amorphous In-Ga-Zn oxide (In:Ga:Zn = 2:3:1), In atom (bonded to 6 O at 2.10 to 2.45 Å), defect-free, quenched sample 2 / LAK on r²SCAN geometries (remark: such values missed their lab check, which had only other elements; a learned potential made the glass) / ¹¹⁵In nuclear quadrupole coupling constant (C_Q) -215 MHz
gaseous C(OH)2⁺, doublet, cation of: dihydroxocarbon / ωB97X-D3(BJ) / Hirshfeld charge of the carbon atom 0.39 e / Hirshfeld (stockholder) charge on each hydroxo group 0.31 e / Hirshfeld spin density on C 0.68 / ρ_spin per OH ligand (Hirshfeld) 0.16
gas-phase reaction HfCl3(SMe) → HfCl3 + SMe / PBE0-D3(BJ) / Hf-S bond length to the leaving ligand in the reactant 2.370 angstrom / total Mayer-Wiberg bond order to the leaving ligand 1.12 / relaxed force constant of the breaking bond 237 N/m / net charge on the dissociating ligand in the undissociated reactant from Bader analysis -0.48 e / electronic bond dissociation energy without fragment relaxation 402 kJ/mol
Si2CN4 [Aea2], interstitial Zn / G0W0 from r²SCAN + r²SCAN relaxation energies (remark: a lower state may be missing; the host's gap may be too narrow; not converged with the cell's size; not checked against measurements) / (2+/0) charge transition level above the VBM 3.35 eV
the reaction Al(CH3)Cl2* → Al(CH3)Cl* + Cl* on Al-terminated RuAl(100) / optB88-vdW//rev-vdW-DF2 (remark: the same calculation in rev-vdW-DF2 missed its lab check) / Ea from the adsorbed reactant 0.50 eV / transition-state level on the energy profile, with the gas-phase reactant as zero -1.75 eV
In₂O₃(111) (bixbyite, initially clean) + 10.1 H(ads) per nm², reaction H(g) → H(surface), 1.78 nm² cell / r²SCAN+rVV10 (remark: not checked against measurements; a rebuilt layer, which a real surface needn't reach; electrons probably enter the slab's conduction band, so it's sensitive to the cell and method) / average ΔE of reaction over the coverage range from zero to the present coverage -2.57 eV
isolated neutral Ca–Nb atom pair, lowest electronic state found, the interaction energy over the bare nuclei's repulsion / scalar-relativistic r²SCAN (remark: not checked against measurements) / screening function at an interatomic distance of 0.6 Å 0.0428 / screening function at an interatomic distance of 0.7 Å 0.0304 / screening function at an interatomic distance of 0.8 Å 0.0214 / screening function at an interatomic distance of 0.9 Å 0.0149 / screening function at an interatomic distance of 1 Å 0.0105 / screening function at an interatomic distance of 1.1 Å 0.00754
Cl on Se's site beside Cl on Se's site in the same plane in free-standing monolayer 2H-WSe2 / hybrid DFT (HSE06) / favoured charge state q for EF in the middle of the gap 1 e / most positive stable charge state 2 e / lowest stable charge state -1 e
Mo [Im3̄m], bound vacancy–fluorine pair, F next to 5 Mo, including the vacancy's formation, F taken from F2 gas / RPBE on rescaled r²SCAN geometries (remark: not checked against measurements) / energy of solution ΔE_sol (ZPE not included) 1.42 eV / solution energy with zero-point vibrational energy (ZPVE) evaluated at the r2SCAN level 1.44 eV
the gas-phase dissociation ReO(NMe2)⁺ → ReO + NMe2⁺ / ωB97M-V//ωB97X-D3(BJ) (remark: not checked against measurements; a ground state's spin is unsure; lacks the spin-orbit correction; the ion is taken intact, though it has a lower isomer) / fragmentation energy at 0 K 5.30 eV
clean Si(001)-2×1, band of the Ge-Si stretch of SiH bonded to two Cl and Ge (mixed with the skeletal bend at SiH bonded to two Cl and Ge; one mode per cell) at the reacting site after the step SiH2Cl2(g) → SiHCl2* + H* (at the two atoms of one dimer (bare Ge and bare Ge)), 2.4 nm² cell / rev-vdW-DF2 (remark: the product may have lower forms) / harmonic wavenumber 338 cm⁻¹
gas-phase dissociation SiH2(nBu)⁻ → SiH(nBu) + H⁻ / ωB97M-V//ωB97X-D3(BJ) (remark: not checked against measurements) / fragmentation energy at 0 K 3.27 eV
indium-doped wurtzite AlN, 25% of cation sites, column-ordered along the c direction, stress-free, Al36In12N48 cell / DFT-LDA / longitudinal bulk acoustic wave velocity along the c axis, open circuit 8.87 km s⁻¹
pristine NiAl(110), Cl atom (bonded to Si; one of 2 alike) of intact adsorbed SiH2Cl2, coverage 1.08 per nm² / PBEsol ΔSCF on r²SCAN+rVV10 geometries (remark: not checked against measurements; partly dissociated, with a bond stretched by over 18%) / Cl 2p3/2 CLS vs. Si-bonded Cl in gas-phase SiH₂Cl₂ (WF of the adsorbate-free surface added) -2.44 eV
β-Si₃N₄(0001) functionalized with NH₂ at 6.0/nm² and NH at 6.0/nm², band of the Si-N stretch of NH bonded to Hf and Si (mixed with the motion of the slab's own bonds; one mode per cell) at the reacting site after the step N-H* + Hf(NMe2)4 → N-Hf(NMe2)3* + HNMe2, 1.5 nm² cell / r²SCAN+rVV10 (remark: the product may have lower forms) / mean length of the bonds involved in the stretch 1.701 angstrom / Cartesian harmonic force constant k coupling the two atoms along their bond 21.3 eV/Å² / band composition (share of the assigned motion) 46 %
AlN, Cᵢ, charge +4 / DFT (r2SCAN) (remark: such values missed their lab check, which had only other elements) / initial-state Al 2p BE shift vs. the perfect crystal (avg. of 3 atoms, 2.2 Å from defect center) 2.66 eV / initial-state Al 2p BE shift vs. the perfect crystal (avg. of 3 atoms, 2.7 Å from defect center) 2.11 eV / initial-state Al 2p BE shift vs. the perfect crystal (avg. of 2 atoms, 3.9 Å from defect center) 2.46 eV